Simulation summary

When the band of the O-H stretch of weakly hydrogen-bonded OH bonded to Si (2 modes per cell) at the reacting site after the step O-H* + Si(nPr)Cl3 → O-SiCl3* + C3H8 on OH-terminated α-cristobalite SiO2(101) with 4.9 single Si-OH groups per nm² (cell area 1.6 nm²) is calculated with r²SCAN+rVV10 (remark: the product may have lower forms), the average length of the stretching bonds is 0.964 angstrom, the Cartesian force constant of the bonded pair projected onto the bond axis is 48.6 eV/Å² and the hydrogen-bond length from H to Cl or O is 2.46 Å. We ran GGA-PBEsol on the band of the symmetric Si-H stretch of SiH3 bonded to Si (one mode per cell) at the reacting site after the step SiH3Cl(g) → SiH3* + Cl* (at two bonded surface atoms (bare Si and bare Si)) on otherwise H-passivated (110) surface of Si (cell area 1.3 nm²) (remark: the product may have lower forms) and found that its average length of the stretching bonds is 1.501 angstrom.